Calculated properties

rev-vdW-DF2 run on PbHf4C3Ge2 (#160), 6 GPa finished: volume = 18.6 Å³/atom
r2SCAN+D3(BJ)-ATM run on ordered InSb0.25P0.75 (#215) finished: volume = 27.6 Å³/atom
LDA run on TaWS2Se2 (P3m1), at 6 GPa finished: volume = 17.3 Å³/atom
PBE run on In3PAsSb (#6) finished: volume = 30.7 Å³/atom
PBEsol run on lead titanium bismuth oxide Pb2TiBiO6 (#225), 4 GPa finished: volume = 13.6 Å³/atom
MACE-MPA-0 (machine-learned potential) run on PdNi3Ge2Si2 (#6), (010) plane strained biaxially by +1.5% finished: volume = 13.6 Å³/atom
MACE-MPA-0 (machine-learned potential) run on hafnium ruthenium cobalt arsenide Hf3Ru2CoAs3 (#38), (001) plane strained biaxially by -0.75% finished: volume = 15.8 Å³/atom
PBE run on tantalum niobium silicide Ta2NbSi6 (#21), (001) plane strained biaxially by -1.5% finished: volume = 14.3 Å³/atom